Computed values

When zinc-blende BP (F-43m, no. 216) ([110], [001] shear strain component = +3%) is calculated with DFT-PBEsol, the lowest optical-branch frequency at the BZ center (negative for an imaginary mode) is 794.1 1/cm.
We ran hybrid DFT (HSE06) on Cr4TaTi (F-43m, no. 216) (under biaxial strain of +1% in the (110) plane) and found that its DOS within ~0.2 eV of EF is 0.401 states/eV per atom, its strain energy is 2.781 meV per atom and its average in-plane stress (tensile positive) is 3.470 GPa.
When Sr2P2O2S3 (C2/m) is calculated with RS-DDH, the calculated energy gap is 1.5 eV.
When CaBaOS (P63mc, no. 186) is calculated with hybrid DFT (HSE06), the calculated lowest direct band-gap energy E_dir is 4.540 eV, the arithmetic mean of the Voigt and Reuss shear moduli is 20.07 GPa, the Hill Young's modulus EH is 53.16 GPa, the second-order elastic constant C11 is 76.17 GPa, the second-order elastic constant C12 is 37.85 GPa and the second-order elastic constant C13 is 39.75 GPa.